First-principles data

Cu impurity in a Σ7 [-111](321) symmetric tilt boundary of FCC Ir, 1.21 solute atoms per nm² by RPBE (remark: the same calculation in r2SCAN missed its lab check) => energy change on moving the solute from its most stable bulk Ir site to the most stable segregation site (negative if bound) -0.15 eV